Crystal	Case	Functional	Remark	Bader charge of Rh (ground state) [e]	Bader charge of Rh (with the core hole, counting its charge) [e]	Range of the initial-state Rh 3d5/2 shifts over the like atoms (highest less lowest) [eV]
adsorbate-free Rh (111) facet	surface Rh atom (bonded to 9 Rh, and to C of the adsorbate; 0.1 Å above the adsorbate-free surface's top heavy atom; one of 3 alike) beside reacted COS (split into CO (on Rh) and S (on Rh)), coverage 1.01 per nm²	r2SCAN on r2SCAN+rVV10 geometries	other products may be lower	0.05	-0.08	0.11